orthorhombic Ca2SnS3 (space group Immm) was studied in HSE06 hybrid DFT, where its calculated bandgap energy equals 1.95 eV.
hexagonal K5NaP2 (space group P63/mmc) was studied in HSE06 hybrid DFT, where its calculated bandgap energy equals 0.72 eV.
Within HSE06 hybrid DFT, cubic Cs3CeF6 (space group Fm-3m) is found to have a calculated bandgap energy of 3.00 eV.
orthorhombic CaPd2In4 (space group Pnma) was studied in r2SCAN meta-GGA, where its calculated bandgap energy equals 0.00 eV.
monoclinic ReP2O7 (space group P21) was studied in HSE06 hybrid DFT, where its calculated bandgap energy equals 3.39 eV.
Within r2SCAN+U, triclinic FrNp3O9 (space group P-1) is found to have a calculated bandgap energy of 1.34 eV.
Within r2SCAN meta-GGA, orthorhombic Mg2RhO2(BO3) (space group Pbam) is found to have a calculated bandgap energy of 1.93 eV.
monoclinic Zn(NH3)2(NH2)Br (space group P21/c) was studied in HSE06 hybrid DFT, where its calculated bandgap energy equals 5.16 eV.
Within HSE06 hybrid DFT, rhombohedral SrSc3(BO3)4 (space group R32) is found to have a calculated bandgap energy of 0.00 eV.
Within HSE06 hybrid DFT, Na2U2HfSe6 (space group C2/m) is found to have a calculated bandgap energy of 0.45 eV.
tetragonal Li2IrF6 (space group P42/mnm) was studied in HSE06 hybrid DFT, where its calculated bandgap energy equals 2.03 eV.
Within HSE06 hybrid DFT, tetragonal Li2CeAmMo4O16 (space group P-4) is found to have a calculated bandgap energy of 1.89 eV.
orthorhombic Rh3Zn3Ga (space group Cmmm) was studied in r2SCAN meta-GGA, where its calculated bandgap energy equals 0.00 eV.
In the lab, Y3Fe5O12 (Ia-3d) shows a band gap of 3.0 eV. Within HSE06 hybrid DFT, cubic Y3Fe5O12 (space group Ia-3d) is found to have a calculated bandgap energy of 3.24 eV.
GaIrSe3 (space group Pnma) was studied in HSE06 hybrid DFT, where its calculated bandgap energy equals 2.35 eV.
orthorhombic YbCmTe3 (space group Cmcm) was studied in HSE06 hybrid DFT, where its calculated bandgap energy equals 0.00 eV.
Within HSE06 hybrid DFT, monoclinic Cs8ZrMo6O24 (space group C2/m) is found to have a calculated bandgap energy of 5.46 eV.
Within HSE06 hybrid DFT, tetragonal Tl3Zn2F7 (space group I4/mmm) is found to have a calculated bandgap energy of 4.82 eV.
Within r2SCAN meta-GGA, monoclinic Sr3Au2Ge4 (space group C2/m) is found to have a calculated bandgap energy of 0.00 eV.
orthorhombic FePd3O6 (space group Cmmm) was studied in HSE06 hybrid DFT, where its calculated bandgap energy equals 0.59 eV.
orthorhombic LaIn2Bi2 (space group Cmcm) was studied in r2SCAN+rVV10, where its calculated bandgap energy equals 0.00 eV.
trigonal Cs3SrMn2F9 (space group P-3m1) was studied in HSE06 hybrid DFT, where its calculated bandgap energy equals 5.85 eV.
La5Sb2Te2 (space group Cmce) was studied in r2SCAN+rVV10, where its calculated bandgap energy equals 0.00 eV.
RbPb2LaCl8 (space group Pmmm) was studied in HSE06 hybrid DFT, where its calculated bandgap energy equals 4.37 eV.
Within r2SCAN+rVV10, rhombohedral BiSbSeBr (space group R-3m) is found to have a calculated bandgap energy of 0.33 eV.
Within HSE06 hybrid DFT, trigonal CsVSbI6 (space group P312) is found to have a calculated bandgap energy of 2.89 eV.
Within HSE06 hybrid DFT, orthorhombic Sr2CaCu4O8 (space group Cmmm) is found to have a calculated bandgap energy of 0.00 eV.
trigonal Li2BaMnV2O8 (space group P-3) was studied in HSE06 hybrid DFT, where its calculated bandgap energy equals 3.73 eV.
orthorhombic Pr2Sm2O4Se3 (space group Amm2) was studied in r2SCAN meta-GGA (remark: 4f levels left out), where its calculated bandgap energy equals 1.77 eV.
Within HSE06 hybrid DFT, monoclinic Li2AgYBr6 (space group C2) is found to have a calculated bandgap energy of 4.74 eV.
tetragonal FeZrTaO6 (space group P42nm) was studied in r2SCAN+U, where its calculated bandgap energy equals 2.57 eV.
orthorhombic Na2GaMoF8 (space group Cmmm) was studied in HSE06 hybrid DFT, where its calculated bandgap energy equals 3.65 eV.